DFT results

r²SCAN, from the Fermi surface predicts that Ni20 P6 Ti3 (R3m, No. 160) has an average Drude plasma frequency of 1.30 eV.

r²SCAN+rVV10 gives Ba2 Nb1 O6 Ti1 (Fm-3m, No. 225) a bulk elastic modulus of 185 GPa.

r2SCAN gives Be1 Te1 (P63mc, No. 186) a r2SCAN phonon thermal conductivity in the a direction at 300 K from Boltzmann transport theory of 58.96 W/m-K, a κ_lat,b (300 K, BTE, r2SCAN) of 58.96 W/m-K, a lattice thermal conductivity along [001] at 300 K obtained by solving the BTE with r2SCAN force constants of 37.00 W/m-K, a phonon mean free path at which the normalized cumulative κL reaches 0.5 (BTE with r2SCAN, T = 300 K) of 139.3 nm, an isotropic average of the lattice thermal conductivity tensor at 300 K without isotopic disorder (phonon Boltzmann equation, r2SCAN meta-GGA) of 96.42 W/m-K and a proportion of heat-carrying phonon scattering due to four-phonon interactions in an r2SCAN BTE calculation at 300 K of 9.6 %.

r2SCAN predicts that Ag1 Hg2 O4 P1 (Pbam, No. 55) has a mean longitudinal optical phonon energy ħω_LO of 38 meV, a high-frequency dielectric constant ε∞ used in the polaron model of 4.75 and a static relative permittivity εs entering the polaron model of 12.0.

HSEsol gives Al1 Ir1 Si6 (R-3, No. 148) a mean atomic volume of 15.9 Å³/atom.

r²SCAN+D4 predicts that As1 Br2 Hf2 N4 Zr2 (R-3m, No. 166) has a modulus of rigidity (G) of 28 GPa and a Young's modulus (Y) of 75 GPa.

r²SCAN+rVV10 predicts that Mo3 N6 Sc2 Zn1 (P3m1, No. 156) (remark: the magnetic order is undecided) has a net magnetization of 0.00 μ_B/atom.

r²SCAN+U gives Cr2 Ga3 O12 Y3 (Ia-3d, No. 230) a mean atomic volume of 11.6 Å³/atom.